Computed values

PET-MAD-S 1.6 (machine-learned potential) gives In2AlN3 [P3m1] (-3% biaxial strain in the (0001) plane) a volume of 13.2 Å³/atom.
WC gives NiSn [P63/mmc] (+1.5% uniaxial strain along [0001], other dimensions held) a calculated band gap of 0.00 eV.
r²SCAN+rVV10 predicts that Pt2Al [Cmc21] (on the lattice of Ni2Al) has a calculated band gap of 0.00 eV.
HSE predicts that HfGeO4 [C2/m] (remark: doubtful) has a formation energy of -2.58 eV/atom.